{"compound": "Si₅C₃Ge₂", "space_group": "I4̄m2, no. 119", "system": "ε_biax = +1.5% in the (001) plane", "method": "r²SCAN", "V/N [Å3/atom]": 14.2}